DFT results

## LaAlO3 in the amorphous state, reaction Al-O + CH3OH → Al-OCH3 + H-O of one molecule with one Al-O bond, at one 1.72 Å bond picked for a low transition state, with the attacked Al bonded to 4 O, and the leaving O to 1 Al and 2 La at angles of 103° and 143° to the bond
r²SCAN+rVV10 results
remark: a learned potential made the glass; other bonds change too; rough, as the saddle's unstable mode wasn't resolved; the attacked bond doesn't fully break; a higher saddle may lie on the way
zero-point correction to the transition-state energy (relative to the free gas and the empty glass): 0.05 eV

## Si4O5N2 in the amorphous state, reaction Si-N + HCl → Si-Cl + H-N of one molecule with one Si-N bond, at one 1.62 Å bond picked for a low transition state, with the attacked Si bonded to 4 N, and the leaving N to 2 Si at an angle of 142° to the bond
r²SCAN+rVV10 results
remark: a learned potential made the glass; the attacked bond doesn't fully break
zero-point correction to the transition-state energy (relative to the free gas and the empty glass): 0.02 eV
zero-point correction to the reaction energy (from the free gas and the empty glass): 0.17 eV

## fluorinated (111) surface of cubic bixbyite In2O3, 3.4 F atoms/nm², ligand transfer F* + HBr → Br* + HF, which hands Br to a top In atom (originally bonded to 3 O and 3 F), 1.78 nm² cell
r²SCAN+rVV10 results
zero-point correction to the transition-state energy (relative to the separated reactants): 0.03 eV
zero-point correction to the reaction energy (from the separated reactants to the separated products): 0.06 eV

## amorphous SiBCN containing 8 atomic percent hydrogen (modeled as Si28B24N54C8H10), reaction Si-N + CH3OH → Si-OCH3 + H-N of one molecule with one Si-N bond, at one 1.79 Å bond picked as typical, with the attacked Si bonded to 4 N, and the leaving N to 3 Si at angles of 114° and 132° to the bond
r²SCAN+rVV10 results
remark: the glass is a bond-switching model; other bonds change too; this glass's gap and easiest reactions may be those of defects; the attacked bond doesn't fully break
zero-point correction to the transition-state energy (relative to the free gas and the empty glass): -0.01 eV
zero-point correction to the reaction energy (from the free gas and the empty glass): 0.12 eV

## amorphous SiOₓ with x = 1.75 (modelled as Si40O70), reaction Si-O + HCl → Si-Cl + H-O of one molecule with one Si-O bond, at one 1.62 Å bond picked as typical, with the attacked Si bonded to 3 O and 1 Si, and the leaving O to 2 Si at an angle of 156° to the bond
r²SCAN+rVV10 results
remark: the glass is a bond-switching model; rough, as the saddle's unstable mode wasn't resolved
zero-point correction to the transition-state energy (relative to the free gas and the empty glass): 0.05 eV

## β-Si3N4(0001) surface with 6.0 NH2 groups and 6.0 NH groups per nm², etch step (*N)2(*NH)SiCl + HCl(g) + H2O(g) → (*N)(*NH)SiCl2 + *NH + H2O(g) (HCl breaking the Si-N back bond (to *N), with H2O as the proton's relay), 1.50 nm² cell
r²SCAN+rVV10 results
zero-point correction to the transition-state energy (relative to the separated reactants): 0.21 eV
zero-point correction to the reaction energy (from the separated reactants to the separated products): 0.13 eV

## hydrogenated amorphous silicon carbide (SiC:H) with 42% H (modelled as Si40C44H60), reaction Si-C + HBr → Si-Br + H-C of one molecule with one Si-C bond, at one 1.9 Å bond picked for a low transition state, with the attacked Si bonded to 4 C, and the leaving C to 4 Si at angles of 84°, 104° and 136° to the bond
r²SCAN+rVV10 results
remark: the glass is a bond-switching model; the highest of 2 saddles; rough, as the saddle's unstable mode wasn't resolved
zero-point correction to the transition-state energy (relative to the free gas and the empty glass): 0.12 eV

## amorphous Nb2O5, reaction Nb-O + HF → Nb-F + H-O of one molecule with one Nb-O bond, at one 1.83 Å bond picked as typical, with the attacked Nb bonded to 5 O, and the leaving O to 2 Nb at an angle of 136° to the bond
r²SCAN+rVV10 results
remark: a learned potential made the glass; other bonds change too; the attacked bond doesn't fully break; a higher saddle may lie on the way
zero-point correction to the transition-state energy (relative to the free gas and the empty glass): -0.04 eV

## amorphous SiO2 with one OH group to six Si (modelled as Si36O75H6), reaction Si-OH + HBr → Si-Br + H2O of one molecule with one Si-OH bond, at one 1.61 Å bond picked as typical, with the attacked Si bonded to 4 O, and the leaving O to 1 H and 1 Si at an angle of 121° to the bond
r²SCAN+rVV10 results
remark: the glass is a bond-switching model; the highest of 2 saddles; includes a lasting rearrangement of the glass; a higher saddle may lie on the way
zero-point correction to the transition-state energy (relative to the free gas and the empty glass): 0.12 eV

## As2Se3 in the amorphous state, reaction As-As + H2 → As-H + H-As of one molecule with one As-As bond, at one 2.51 Å bond picked for a low transition state and as typical, with the attacked As bonded to 1 Se and 2 As, and the leaving As to 2 Se and 1 As at angles of 89° and 107° to the bond
r²SCAN+rVV10 results
remark: a learned potential made the glass; other bonds change too
zero-point correction to the transition-state energy (relative to the free gas and the empty glass): 0.05 eV

## Y2Si2O7 in the amorphous state, reaction Y-O + NH3 → Y-NH2 + H-O of one molecule with one Y-O bond, at one 2.26 Å bond picked for a low transition state and for a low product, with the attacked Y bonded to 8 O, and the leaving O to 1 Si and 2 Y at angles of 98° and 141° to the bond
r²SCAN+rVV10 results
remark: a learned potential made the glass; other bonds change too; the attacked bond doesn't fully break
zero-point correction to the transition-state energy (relative to the free gas and the empty glass): 0.07 eV
zero-point correction to the reaction energy (from the free gas and the empty glass): 0.09 eV

## bare TiN(100), reaction CoCp(CO)2 → Co(C5H5)(CO)* + CO* (dissociative adsorption), 1.16 nm² cell
r²SCAN+rVV10 results
zero-point correction to the transition-state energy (relative to the separated reactants): -0.05 eV
zero-point correction to the reaction energy (from the separated reactants to the product): -0.03 eV